SiO adsorbed on Mo(321) was studied in RPBE//rev-vdW-DF2 (remark: the same calculation in rev-vdW-DF2 missed its lab check on binding energies), where its ΔG_ads (harmonic approximation, 200 °C, 10 Pa) equals -2.64 eV, its ΔG_ads (harmonic approximation, 300 °C, 10 Pa) equals -2.39 eV and its ΔG_ads (harmonic approximation, 400 °C, 10 Pa) equals -2.14 eV.